Computed values

amorphous InGaZnO4, O atom (neighbours Zn at 1.97 Å (which has 3 O), Ga at 1.98 Å (5 O), Ga at 2.02 Å (5 O), In at 2.07 Å (5 O); 2.6 Å from the defect) at an O vacancy (charge +1; the missing O was bonded to 3 In and 1 Zn; nearest metals Zn at 1.8 Å, In at 2.2 Å, In at 2.4 Å, In at 2.5 Å and Zn at 3.0 Å) by HSE06 on r2SCAN geometries (remark: a learned potential made the glass; this form is never the stable one in HSE06) → atomic s spin population ρ_s in the PAW sphere 0.006 electrons, p component of the local spin magnetization in the PAW sphere 0.036 electrons